Computed values

Q: What does HSE06 hybrid DFT give for C20H20MnN6O10 (space group P-1, #2)?
A: The theoretical smallest direct gap is 1.78 eV.

Q: What does HSE06 hybrid DFT give for AcCdSbO (space group P4/nmm, #129)?
A: The theoretical smallest direct gap is 1.23 eV, the theoretical Eg^SOC is 0.95 eV and the theoretical lowest direct bandgap including spin-orbit interaction is 0.95 eV.

Task: estimate the HSE06 hybrid DFT result for Li4MoBr6F (space group F-43m, #216).
Answer: theoretical smallest direct gap 3.19 eV

Q: What does r2SCAN+U+rVV10 give for RbWOBr4 (space group C2/m)?
A: The theoretical smallest direct gap is 1.24 eV and the theoretical Eg^SOC is 1.18 eV.